crystal & system & functional & remark & Hf Bader charge [e] & Σq_Bader over the ligands [e] & distance the Hf atom is displaced outwards [angstrom] & shortest surface bond of the Hf atom [angstrom] & number of remaining Hf–surface bonds \\
\hline
fluorinated monoclinic HfO2(-111), with 18.3 F per nm² & top Hf atom (originally bonded to already come out onto the surface, 6.3 Å from its site, and has 6 F) carrying 2 NMe2 (the surface has 2 F fewer), in a rebuilt form of the surface, 1.31 nm² cell & r2SCAN+rVV10 & the surface has many rebuilt forms, and lower ones may exist; the surface is metastable, as it has a lower form & 2.62 & -1.04 & 0.05 & 2.21 & 3 \\
fluorinated (-111) facet of m-HfO₂ carrying 18.3 F per square nanometre & top Hf atom (originally bonded to already come out onto the surface, 6.3 Å from its site, and has 6 F) carrying 1 CH3COO (the surface has 1 F fewer), rebuilt surface structure, A_cell = 1.31 nm² & r2SCAN+rVV10 & a state may be metastable; the surface has many rebuilt forms, and lower ones may exist; the surface is metastable, as it has a lower form & 2.86 & -0.63 & -0.56 & 2.13 & 3 \\
glassy HfF₄ & top Hf atom (originally bonded to 6 F) carrying 3 HCOO (the surface has 3 F fewer), 1.39 nm² surface cell & r2SCAN+rVV10 & one site of one small amorphous model & 2.88 & -2.02 & 0.07 & 2.08 & 3 \\